* amorphous InZnO_x (In/Zn = 1/3), O atom (neighbours Zn at 1.91 Å (which has 3 O), In at 2.11 Å (6 O), Zn at 2.13 Å (4 O), Zn at 2.18 Å (4 O); 2.73 Å from the defect) at an O vacancy (charge +2; the missing O was bonded to 4 Zn; nearest metals Zn at 1.5 Å, Zn at 1.9 Å, Zn at 2.8 Å, Zn at 2.9 Å and Zn at 3.0 Å), broadened by 1 eV, energy scale aligned to the experimental peak of ZnO: LAK with a full core hole on r2SCAN geometries (remark: not checked against measurements; a learned potential made the glass; includes a lasting rearrangement of the glass) oxygen K-edge photoabsorption cross section at peak 1 of 2 1.08 Mb, X-ray absorption cross-section σ at the 2nd of 2 O K-edge peaks 0.39 Mb
* amorphous GaZnO_x (Ga/Zn = 5/1), O atom (neighbours Ga at 1.79 Å (which has 4 O), Ga at 1.88 Å (4 O), Ga at 1.91 Å (5 O)), undefected host, quenched structure no. 2, broadening width 1 eV, energies corrected to reproduce the experimental peak in ZnO: LAK with a full core hole on r2SCAN geometries (remark: not checked against measurements; a learned potential made the glass) maximum cross section σ_max of the sole O K-edge absorption peak 1.45 Mb
* amorphous indium gallium zinc oxide with an atomic ratio of In:Ga:Zn = 10:1:1, O atom (of a hydroxyl; neighbours Zn at 2.05 Å (which has 5 O), In at 2.26 Å (6 O), In at 2.27 Å (6 O); H at 0.968 Å; 0.97 Å from the defect) at interstitial H (charge +1; as a hydroxyl; nearest metals Zn at 2.5 Å, In at 2.7 Å, In at 2.8 Å, In at 2.8 Å and In at 3.4 Å), broadened by 1 eV, energy scale aligned to the experimental peak of ZnO: r2SCAN with a full core hole (remark: not checked against measurements; a learned potential made the glass) oxygen K-edge photoabsorption cross section at peak 1 of 2 1.27 Mb, X-ray absorption cross-section σ at the 2nd of 2 O K-edge peaks 0.81 Mb
* amorphous indium gallium zinc oxide with an atomic ratio of In:Ga:Zn = 5:1:6, O atom (neighbours Ga at 1.81 Å (which has 4 O), Zn at 2.13 Å (4 O), In at 2.18 Å (6 O), In at 2.30 Å (6 O)), quenched sample #7, defects: none, rearranged to lower energy, broadening: 1 eV, energy calibration: measured ZnO peak: r2SCAN with half a core hole (remark: not checked against measurements; a learned potential made the glass) oxygen K-edge photoabsorption cross section at peak 1 of 2 1.22 Mb, X-ray absorption cross-section σ at the 2nd of 2 O K-edge peaks 0.70 Mb
* amorphous indium gallium zinc oxide with an atomic ratio of In:Ga:Zn = 2:1:3, O atom (of a hydroxyl; neighbours Zn at 1.98 Å (which has 4 O), Zn at 2.00 Å (4 O), Zn at 2.09 Å (4 O); H at 1.022 Å; 1.02 Å from the defect) at interstitial H (charge +1; as a hydroxyl; nearest metals Zn at 2.3 Å, Zn at 2.3 Å, Zn at 2.7 Å, Zn at 2.7 Å and Ga at 2.8 Å), broadened by 1 eV, energy scale aligned to the experimental peak of ZnO: r2SCAN with half a core hole (remark: not checked against measurements; a learned potential made the glass) oxygen K-edge photoabsorption cross section at peak 1 of 2 1.06 Mb, X-ray absorption cross-section σ at the 2nd of 2 O K-edge peaks 1.26 Mb
* amorphous indium gallium zinc oxide with an atomic ratio of In:Ga:Zn = 1:3:2, O atom (neighbours Ga at 1.86 Å (which has 4 O), Ga at 1.92 Å (4 O), Ga at 1.95 Å (3 O); 2.98 Å from the defect) at an O vacancy (charge 0; the missing O was bonded to 2 Ga and 1 Zn; nearest metals Ga at 1.6 Å, Ga at 1.7 Å, Zn at 1.8 Å, Ga at 3.7 Å and Zn at 3.9 Å), broadened by 1 eV, energy scale aligned to the experimental peak of ZnO: LAK with a full core hole on r2SCAN geometries (remark: not checked against measurements; a learned potential made the glass) oxygen K-edge photoabsorption cross section at peak 1 of 3 0.96 Mb, X-ray absorption cross-section σ at the 2nd of 3 O K-edge peaks 1.00 Mb, O K-edge XANES intensity at the top of peak 3 of 3 (as a cross section) 0.39 Mb
* amorphous indium gallium zinc oxide with an atomic ratio of In:Ga:Zn = 2:1:2, O atom (neighbours Ga at 1.89 Å (which has 4 O), In at 2.20 Å (5 O), In at 2.23 Å (6 O), In at 2.35 Å (5 O)), undefected host, quenched structure no. 5, broadening width 1 eV, energies corrected to reproduce the experimental peak in ZnO: r2SCAN with half a core hole (remark: not checked against measurements; a learned potential made the glass) oxygen K-edge photoabsorption cross section at peak 1 of 4 1.00 Mb, X-ray absorption cross-section σ at the 2nd of 4 O K-edge peaks 0.73 Mb, O K-edge XANES intensity at the top of peak 3 of 4 (as a cross section) 0.61 Mb, O K-edge absorption cross section at the 4th of 4 peaks 0.58 Mb
* amorphous InZnO_x (In/Zn = 5/1), O atom (neighbours In at 2.10 Å (which has 5 O), In at 2.12 Å (5 O), In at 2.18 Å (6 O), In at 2.54 Å (6 O)), undefected host, quenched structure no. 4, broadening width 1 eV, energies corrected to reproduce the experimental peak in ZnO: r2SCAN with half a core hole (remark: not checked against measurements; a learned potential made the glass) oxygen K-edge photoabsorption cross section at peak 1 of 4 1.36 Mb, X-ray absorption cross-section σ at the 2nd of 4 O K-edge peaks 0.75 Mb, O K-edge XANES intensity at the top of peak 3 of 4 (as a cross section) 0.83 Mb, O K-edge absorption cross section at the 4th of 4 peaks 0.72 Mb
* amorphous InGaZnO4 (cooled at 3 K/ps), O atom (neighbours Ga at 1.81 Å (which has 4 O), In at 2.15 Å (5 O), In at 2.17 Å (7 O)), defect-free, quenched sample 6, 1 eV broadening, energy scale calibrated to ZnO's measured peak: r2SCAN with a full core hole (remark: not checked against measurements; a learned potential made the glass) oxygen K-edge photoabsorption cross section at peak 1 of 3 1.03 Mb, X-ray absorption cross-section σ at the 2nd of 3 O K-edge peaks 0.66 Mb, O K-edge XANES intensity at the top of peak 3 of 3 (as a cross section) 0.40 Mb
* amorphous InGaO_x (In/Ga = 1/5), O atom (neighbours Ga at 1.81 Å (which has 4 O), Ga at 1.96 Å (5 O), Ga at 1.98 Å (5 O)), undefected host, quenched structure no. 2, broadening width 1 eV, energies corrected to reproduce the experimental peak in ZnO: LAK with a full core hole on r2SCAN geometries (remark: not checked against measurements; a learned potential made the glass) oxygen K-edge photoabsorption cross section at peak 1 of 4 0.89 Mb, X-ray absorption cross-section σ at the 2nd of 4 O K-edge peaks 0.59 Mb, O K-edge XANES intensity at the top of peak 3 of 4 (as a cross section) 0.83 Mb, O K-edge absorption cross section at the 4th of 4 peaks 0.89 Mb
* amorphous indium gallium zinc oxide with an atomic ratio of In:Ga:Zn = 4:2:3, O atom (neighbours Zn at 1.92 Å (which has 3 O), Ga at 2.10 Å (5 O), In at 2.10 Å (5 O), In at 2.58 Å (6 O); 3.3 Å from the defect) at an O vacancy (charge 0; the missing O was bonded to 1 In, 1 Ga and 1 Zn; nearest metals Ga at 1.5 Å, In at 1.7 Å, Zn at 2.3 Å, In at 3.2 Å and Zn at 3.4 Å), broadened by 1 eV, energy scale aligned to the experimental peak of ZnO: LAK with a full core hole on r2SCAN geometries (remark: not checked against measurements; a learned potential made the glass) oxygen K-edge photoabsorption cross section at peak 1 of 3 1.01 Mb, X-ray absorption cross-section σ at the 2nd of 3 O K-edge peaks 0.72 Mb, O K-edge XANES intensity at the top of peak 3 of 3 (as a cross section) 0.74 Mb
* amorphous indium gallium zinc oxide with an atomic ratio of In:Ga:Zn = 4:1:1, O atom (neighbours Zn at 2.05 Å (which has 4 O), In at 2.15 Å (5 O), In at 2.16 Å (6 O), In at 2.41 Å (6 O); 2.56 Å from the defect) at an O vacancy (charge +2; the missing O was bonded to 3 In and 2 Zn; nearest metals In at 2.3 Å, Zn at 2.5 Å, In at 2.5 Å, Zn at 2.5 Å and In at 2.6 Å), broadened by 1 eV, energy scale aligned to the experimental peak of ZnO: LAK with a full core hole on r2SCAN geometries (remark: not checked against measurements; a learned potential made the glass; includes a lasting rearrangement of the glass) oxygen K-edge photoabsorption cross section at peak 1 of 2 1.33 Mb, X-ray absorption cross-section σ at the 2nd of 2 O K-edge peaks 0.76 Mb
* amorphous InZnO_x (In/Zn = 1/2), O atom (neighbours Zn at 1.97 Å (which has 4 O), Zn at 1.98 Å (4 O), In at 2.10 Å (6 O), In at 2.27 Å (6 O)), undefected host, quenched structure no. 5, broadening width 1 eV, energies corrected to reproduce the experimental peak in ZnO: r2SCAN with half a core hole (remark: not checked against measurements; a learned potential made the glass) oxygen K-edge photoabsorption cross section at peak 1 of 2 0.95 Mb, X-ray absorption cross-section σ at the 2nd of 2 O K-edge peaks 1.07 Mb
* amorphous InZnO_x (In/Zn = 2/1), O atom (neighbours Zn at 1.90 Å (which has 5 O), In at 2.09 Å (5 O), In at 2.13 Å (6 O), In at 2.25 Å (6 O)), undefected host, quenched structure no. 6, broadening width 1 eV, energies corrected to reproduce the experimental peak in ZnO: r2SCAN with a full core hole (remark: not checked against measurements; a learned potential made the glass) oxygen K-edge photoabsorption cross section at peak 1 of 2 0.91 Mb, X-ray absorption cross-section σ at the 2nd of 2 O K-edge peaks 0.96 Mb
* amorphous In-Ga-Zn oxide (In:Ga:Zn = 3:2:1), O atom (neighbours Zn at 1.94 Å (which has 4 O), In at 2.09 Å (5 O), In at 2.10 Å (5 O)), defect-free, quenched sample 2, 1 eV broadening, energy scale calibrated to ZnO's measured peak: LAK with a full core hole on r2SCAN geometries (remark: not checked against measurements; a learned potential made the glass) oxygen K-edge photoabsorption cross section at peak 1 of 3 1.05 Mb, X-ray absorption cross-section σ at the 2nd of 3 O K-edge peaks 0.63 Mb, O K-edge XANES intensity at the top of peak 3 of 3 (as a cross section) 0.36 Mb
* amorphous InGaO_x (In/Ga = 1/2), O atom (neighbours Ga at 1.87 Å (which has 5 O), Ga at 1.88 Å (4 O), In at 2.14 Å (6 O)), undefected host, quenched structure no. 2, broadening width 1 eV, energies corrected to reproduce the experimental peak in ZnO: LAK with a full core hole on r2SCAN geometries (remark: not checked against measurements; a learned potential made the glass) oxygen K-edge photoabsorption cross section at peak 1 of 3 1.10 Mb, X-ray absorption cross-section σ at the 2nd of 3 O K-edge peaks 1.07 Mb, O K-edge XANES intensity at the top of peak 3 of 3 (as a cross section) 0.49 Mb
* amorphous InGaO_x (In/Ga = 2/1), O atom (neighbours Ga at 1.93 Å (which has 6 O), Ga at 2.02 Å (5 O), In at 2.22 Å (6 O), In at 2.23 Å (6 O); 3.0 Å from the defect) at an O vacancy (charge +2; the missing O was bonded to 2 In and 1 Ga; nearest metals Ga at 2.0 Å, In at 2.2 Å, In at 2.6 Å, In at 3.0 Å and Ga at 3.4 Å), broadened by 1 eV, energy scale aligned to the experimental peak of ZnO: r2SCAN with a full core hole (remark: not checked against measurements; a learned potential made the glass) oxygen K-edge photoabsorption cross section at peak 1 of 3 0.75 Mb, X-ray absorption cross-section σ at the 2nd of 3 O K-edge peaks 0.78 Mb, O K-edge XANES intensity at the top of peak 3 of 3 (as a cross section) 1.14 Mb
* amorphous GaZnO_x (Ga/Zn = 1/1), O atom (neighbours Ga at 1.82 Å (which has 4 O), Zn at 1.89 Å (4 O), Zn at 1.96 Å (4 O)), undefected host, quenched structure no. 4, broadening width 1 eV, energies corrected to reproduce the experimental peak in ZnO: r2SCAN with a full core hole (remark: not checked against measurements; a learned potential made the glass) oxygen K-edge photoabsorption cross section at peak 1 of 4 0.98 Mb, X-ray absorption cross-section σ at the 2nd of 4 O K-edge peaks 0.99 Mb, O K-edge XANES intensity at the top of peak 3 of 4 (as a cross section) 0.40 Mb, O K-edge absorption cross section at the 4th of 4 peaks 0.46 Mb
* a-Ga2O3, O atom (neighbours Ga at 1.86 Å (which has 4 O), Ga at 1.87 Å (4 O), Ga at 1.90 Å (4 O)), undefected host, quenched structure no. 7, broadening width 1 eV, energies corrected to reproduce the experimental peak in ZnO: LAK with a full core hole on r2SCAN geometries (remark: not checked against measurements; a learned potential made the glass) oxygen K-edge photoabsorption cross section at peak 1 of 3 1.16 Mb, X-ray absorption cross-section σ at the 2nd of 3 O K-edge peaks 1.14 Mb, O K-edge XANES intensity at the top of peak 3 of 3 (as a cross section) 0.37 Mb
* amorphous indium gallium zinc oxide with an atomic ratio of In:Ga:Zn = 2:1:1, O atom (neighbours Ga at 1.90 Å (which has 5 O), In at 2.05 Å (6 O), In at 2.07 Å (6 O)), undefected host, quenched structure no. 8, broadening width 1 eV, energies corrected to reproduce the experimental peak in ZnO: r2SCAN with a full core hole (remark: not checked against measurements; a learned potential made the glass) oxygen K-edge photoabsorption cross section at peak 1 of 2 0.81 Mb, X-ray absorption cross-section σ at the 2nd of 2 O K-edge peaks 1.02 Mb
* amorphous GaZnO_x (Ga/Zn = 2/1), O atom (neighbours Ga at 1.86 Å (which has 4 O), Ga at 1.90 Å (4 O), Zn at 2.08 Å (4 O), Zn at 2.11 Å (4 O)), undefected host, quenched structure no. 2, broadening width 1 eV, energies corrected to reproduce the experimental peak in ZnO: r2SCAN with a full core hole (remark: not checked against measurements; a learned potential made the glass) oxygen K-edge photoabsorption cross section at peak 1 of 3 1.48 Mb, X-ray absorption cross-section σ at the 2nd of 3 O K-edge peaks 0.93 Mb, O K-edge XANES intensity at the top of peak 3 of 3 (as a cross section) 0.46 Mb
* amorphous Ga-Zn oxide (Ga:Zn = 1:2), O atom (neighbours Ga at 1.84 Å (which has 4 O), Ga at 1.89 Å (4 O), Ga at 1.90 Å (4 O)), defect-free, quenched sample 2, 1 eV broadening, energy scale calibrated to ZnO's measured peak: LAK with a full core hole on r2SCAN geometries (remark: not checked against measurements; a learned potential made the glass) oxygen K-edge photoabsorption cross section at peak 1 of 2 1.18 Mb, X-ray absorption cross-section σ at the 2nd of 2 O K-edge peaks 1.22 Mb
* amorphous indium gallium zinc oxide with an atomic ratio of In:Ga:Zn = 1:2:1, O atom (neighbours Ga at 1.77 Å (which has 3 O), Zn at 1.98 Å (4 O), In at 2.10 Å (5 O); 3.03 Å from the defect) at an O vacancy (charge 0; the missing O was bonded to 1 In and 2 Ga; nearest metals Ga at 1.6 Å, In at 1.9 Å, Ga at 2.4 Å, Zn at 2.8 Å and In at 3.6 Å), broadened by 1 eV, energy scale aligned to the experimental peak of ZnO: r2SCAN with a full core hole (remark: not checked against measurements; a learned potential made the glass) oxygen K-edge photoabsorption cross section at peak 1 of 3 0.92 Mb, X-ray absorption cross-section σ at the 2nd of 3 O K-edge peaks 1.08 Mb, O K-edge XANES intensity at the top of peak 3 of 3 (as a cross section) 0.38 Mb
* amorphous InZnO_x (In/Zn = 1/5), O atom (of a hydroxyl; neighbours Zn at 1.99 Å (which has 4 O), Zn at 2.04 Å (4 O), Zn at 2.10 Å (5 O); H at 0.966 Å; 0.97 Å from the defect) at interstitial H (charge +1; as a hydroxyl; nearest metals Zn at 2.3 Å, Zn at 2.4 Å, Zn at 2.4 Å, Zn at 2.5 Å and Zn at 2.9 Å), broadened by 1 eV, energy scale aligned to the experimental peak of ZnO: LAK with a full core hole on r2SCAN geometries (remark: not checked against measurements; a learned potential made the glass; includes a lasting rearrangement of the glass) oxygen K-edge photoabsorption cross section at peak 1 of 5 1.07 Mb, X-ray absorption cross-section σ at the 2nd of 5 O K-edge peaks 0.89 Mb, O K-edge XANES intensity at the top of peak 3 of 5 (as a cross section) 0.87 Mb, O K-edge absorption cross section at the 4th of 5 peaks 0.60 Mb, O K-edge absorption cross section at the 5th of 5 peaks 0.43 Mb